Simulation summary

| Compound | Symmetry | Theory | Mean atoms-in-molecules (AIM) basin volume for Ba [Å^3] | Mean atoms-in-molecules (AIM) basin volume for V [Å^3] | Mean atoms-in-molecules (AIM) basin volume for O [Å^3] |
|---|---|---|---|---|---|
| BaV13O18 | P1 | r2SCAN+U | 24.3 | 8.3 | 11.9 |